Computed values

With r²SCAN, we obtain for NiAlSi (P4/nmm) (spin-orbit: if heavy) a r2SCAN square-wire resistivity ρ (w = 8 nm, T = 300 K, any SOC correction included) of 18.9 μΩ cm.
With r²SCAN, we obtain for TiMoSi4 (P4/mmm) (spin-orbit: if heavy) a r2SCAN square-wire resistivity ρ (w = 8 nm, T = 300 K, any SOC correction included) of 34.1 μΩ cm.
Calculations on ScSiB (P-6m2) (spin-orbit: if heavy) with r²SCAN yield a r2SCAN square-wire resistivity ρ (w = 8 nm, T = 300 K, any SOC correction included) of 53.8 μΩ cm.
Calculations on Ru₃PdIn₄ (Im-3m) (spin-orbit: if heavy) with r²SCAN yield a r2SCAN square-wire resistivity ρ (w = 8 nm, T = 300 K, any SOC correction included) of 35.4 μΩ cm.
With r²SCAN, we obtain for Sc₂Al₅Si (P4/mmm) (spin-orbit: if heavy) a r2SCAN square-wire resistivity ρ (w = 8 nm, T = 300 K, any SOC correction included) of 29.5 μΩ cm and a phonon-limited resistivity–density product at 300 K of 41.1 μΩ cm g/cm³.
With r²SCAN, we obtain for NaCu₂O₃ (Pmmn) (spin-orbit: if heavy) a r2SCAN square-wire resistivity ρ (w = 8 nm, T = 300 K, any SOC correction included) of 9.6 μΩ cm.
Calculations on Sc4N3 (C2/c) (spin-orbit: if heavy) with r²SCAN yield a r2SCAN square-wire resistivity ρ (w = 8 nm, T = 300 K, any SOC correction included) of 44.3 μΩ cm.
With r²SCAN, we obtain for ZrNbCuSi₂As₂ (P4/nmm) (spin-orbit: if heavy) a r2SCAN square-wire resistivity ρ (w = 8 nm, T = 300 K, any SOC correction included) of 67.6 μΩ cm.
Calculations on V₅Si₃B (P6₃/mcm) with r²SCAN yield a r2SCAN square-wire resistivity ρ (w = 8 nm, T = 300 K, any SOC correction included) of 48.4 μΩ cm, a Drude momentum relaxation time of electrons at 300 K in r2SCAN, with any spin-orbit coupling correction included of 14.2 fs, a phonon contribution to the resistivity at 77 K from Ziman's formula with the r2SCAN functional and any spin-orbit coupling (SOC) correction of 2.78 μΩ cm, an unscreened plasma frequency (r2SCAN, spin-orbit corrected where applicable) of 2.91 eV, a r2SCAN phonon-limited temperature coefficient of resistivity α at 300 K with any correction for spin-orbit coupling of 0.430 % per K and a ratio of worst-direction to best-direction resistivity in r2SCAN, after any SOC correction of 1.32.
Calculations on Sc2ZnB6 (Pmma) (spin-orbit: if heavy) with r²SCAN yield a r2SCAN square-wire resistivity ρ (w = 8 nm, T = 300 K, any SOC correction included) of 17.5 μΩ cm.
With r²SCAN, we obtain for Ti₂AlGe₃ (Amm2) (spin-orbit: if heavy) a r2SCAN square-wire resistivity ρ (w = 8 nm, T = 300 K, any SOC correction included) of 30.0 μΩ cm.
With r²SCAN, we obtain for Na5Ca2LaN2 (P3m1) (spin-orbit: if heavy) a r2SCAN square-wire resistivity ρ (w = 8 nm, T = 300 K, any SOC correction included) of 16.1 μΩ cm.
Calculations on CaCu₂Ga (Pna2₁) with r²SCAN yield a r2SCAN square-wire resistivity ρ (w = 8 nm, T = 300 K, any SOC correction included) of 27.1 μΩ cm, a Drude momentum relaxation time of electrons at 300 K in r2SCAN, with any spin-orbit coupling correction included of 19.4 fs, a phonon contribution to the resistivity at 77 K from Ziman's formula with the r2SCAN functional and any spin-orbit coupling (SOC) correction of 3.89 μΩ cm, an unscreened plasma frequency (r2SCAN, spin-orbit corrected where applicable) of 3.29 eV, a r2SCAN phonon-limited temperature coefficient of resistivity α at 300 K with any correction for spin-orbit coupling of 0.357 % per K and a ratio of worst-direction to best-direction resistivity in r2SCAN, after any SOC correction of 4.38.
With r²SCAN, we obtain for ScMgAl₂ (P3m1) a r2SCAN square-wire resistivity ρ (w = 8 nm, T = 300 K, any SOC correction included) of 48.3 μΩ cm, a Drude momentum relaxation time of electrons at 300 K in r2SCAN, with any spin-orbit coupling correction included of 12.3 fs, a phonon contribution to the resistivity at 77 K from Ziman's formula with the r2SCAN functional and any spin-orbit coupling (SOC) correction of 4.73 μΩ cm, an unscreened plasma frequency (r2SCAN, spin-orbit corrected where applicable) of 3.22 eV, a r2SCAN phonon-limited temperature coefficient of resistivity α at 300 K with any correction for spin-orbit coupling of 0.379 % per K and a ratio of worst-direction to best-direction resistivity in r2SCAN, after any SOC correction of 2.12.
Calculations on Zr₄InC₃ (P6₃/mmc) (spin-orbit: if heavy) with r²SCAN yield a r2SCAN square-wire resistivity ρ (w = 8 nm, T = 300 K, any SOC correction included) of 34.2 μΩ cm.
Calculations on Rh₂InP (Pmmn) (spin-orbit: if heavy) with r²SCAN yield a r2SCAN square-wire resistivity ρ (w = 8 nm, T = 300 K, any SOC correction included) of 23.4 μΩ cm.